formula, case, theory, remark, q for E_VBM ≤ EF ≤ E_CBM in a-In3GaZn2O8 [e]
O vacancy with added NH near the a-Al2O3/a-In3GaZn2O8 interface, "z = 0.4 Å into amorphous Al2O3, with z = 0 at interface 1", DFT-HSE06, one site in one model; shallow levels aren't counted, 0.00